Simulation summary

| compound | case | method | remark | E<sub>seg</sub>^FS, substitutional solute from bulk MoSi<sub>2</sub> to the MoSi<sub>2</sub> fracture surface (negative = bound) [eV] |
|---|---|---|---|---|
| Sb in place of Si at the coincidence heterointerface of tetragonal MoSi<sub>2</sub>(110) and TiN(001) | 1 solute per 1.06 nm², 6:12 surface unit cell match, twist angle 1.7°, TiN strain 2.7% and -3.8% | r2SCAN | not checked against measurements; an idealized interface, with no sites tried inside the TiN | -2.62 |
| tetragonal MoSi<sub>2</sub>(110) ∥ Ru(0001) coincidence interface with Cl on an Si site | 1 solute per 1.24 nm², 7:19 surface unit cell match, twist angle 4.2°, Ru strain 1.6% and 1.3% | r2SCAN | not checked against measurements; an idealized interface, with no sites tried inside the Ru; the conductor would break within itself first | -5.04 |